BiCaS2Br (C2/m), +2% biaxial strain parallel to (010); DFT-PBEsol; minimum optical phonon frequency ω_min at the Γ point (imaginary modes negative) 31.15 cm-1; mean high-frequency relative permittivity 6.267; n_avg (long-wavelength limit, mean over directions) 2.503
CsSnF2Br (Cm), +1.5% uniaxial strain along [010], other dimensions held; DFT-PBEsol; minimum optical phonon frequency ω_min at the Γ point (imaginary modes negative) 45.13 cm-1; mean high-frequency relative permittivity 3.232; n_avg (long-wavelength limit, mean over directions) 1.798
CoTiGe (P6_3/mmc), constrained to the MnCoGe lattice; HISS (remark: doubtful: the result may have an error that comes from the set-up or the analysis); minimum optical phonon frequency ω_min at the Γ point (imaginary modes negative) -338.2 cm-1
VTa5 (P-3m1); DFT (r2SCAN); minimum optical phonon frequency ω_min at the Γ point (imaginary modes negative) 87.50 cm-1